crystal, symmetry, system, method, electronic density of states near the Fermi level (within about 0.4 eV) [states/eV per atom], spin polarization ratio near the Fermi energy [%], M_tot per cell [μ_B], maximum local spin moment [μ_B]
Co6Zr2B, "Fm-3m, #225", "neutral missing B atom, simulation box of 36 atoms", HSE, 0.366, -49.52, 19.36, 1.394